Q: What does hybrid DFT (HSE06) give for C on Be's site in wurtzite BeO (P63mc) (charge -2, C relaxed off the site, like an interstitial beside a vacancy)?
A: The distance r(C–O) to the 2nd nearest of the O atoms adjacent to C or to its site before relaxation is 2.59 Å, the spring constant for stretching between carbon and the 2nd closest oxygen atom adjacent to it or to its initial position is -0.6 eV/Å², the distance r(C–O) to the 3rd nearest of the O atoms adjacent to C or to its site before relaxation is 2.98 Å, the radial force constant for the 3rd shortest C–O contact (counting O atoms neighbouring C or its unrelaxed site) is 0.0 eV/Å², the 4th shortest C···O contact distance among O atoms adjacent to C or to its initial position is 3.15 Å and the C–O stretching force constant for the 4th nearest O among the neighbors of C and of its initial site is -0.5 eV/Å².